DFT results

When KAgBr2 [P-3m1] is calculated with TPSS, the calculated widest gap in the density of states around E_F is 2.506 eV and the calculated energy separation between the highest filled and lowest empty states is 2.506 eV.
We ran HSE06@PBE on ordered Ge0.25Si0.75O2 [C2] and found that its calculated widest gap in the density of states around E_F is 6.758 eV and its calculated energy separation between the highest filled and lowest empty states is 6.758 eV.